| Formula | Symmetry | Case | Functional | Remark | Surface energy γ [J/m2] | expt. |
|---|---|---|---|---|---|---|
| trigonal HgSb<sub>2</sub>O<sub>6</sub> (0001) surface | P-31m | - | r2SCAN | may be polar | 1.30 | - |
| Cs3TaTe4 | Pnma | (110) surface | r²SCAN+rVV10 | - | 0.24 | - |
| rhombohedral CdSnP<sub>2</sub> (11-20) surface | R3m | - | r²SCAN+rVV10 | - | 0.68 | - |
| tetragonal Sc<sub>2</sub>TiAl<sub>6</sub> (1 1 6) surface | I4<sub>1</sub>/amd | - | r2SCAN | - | 1.51 | - |
| TlCu2TaS4 | Ama2 | (010) surface | r2SCAN | - | 0.12 | - |
| orthorhombic CsZr<sub>18</sub>Se<sub>4</sub>S<sub>12</sub> (0 0 1) surface | Cmm2 | - | r2SCAN | - | 0.25 | - |
| orthorhombic MgCd<sub>2</sub>TeSe<sub>2</sub> (1 1 0) surface | Cmc2<sub>1</sub> | - | r²SCAN+rVV10 | - | 0.43 | - |
| orthorhombic PdPtCdSn (0 1 0) surface | Cmcm | - | PBEsol | - | 0.94 | - |
| tetragonal AcNiC<sub>2</sub> (1 1 2) surface | P4<sub>1</sub> | spin-paired calculation | r2SCAN | - | 0.83 | - |
| rhombohedral Fe<sub>3</sub>ZnC (01-12) surface | R-3m | - | r2SCAN | - | 2.45 | - |
| tetragonal TiO<sub>2</sub> (1 1 0) surface | I4/mmm | - | r2SCAN | - | 0.51 | TiO2 (rutile, P42/mnm): mean surface energy 2.2 J/m² (surface enthalpy) |
| monoclinic Ag<sub>5</sub>Pb<sub>3</sub>Zn<sub>8</sub>In(AsO<sub>4</sub>)<sub>12</sub> (1 0 0) surface | C2 | - | r2SCAN | - | 0.77 | - |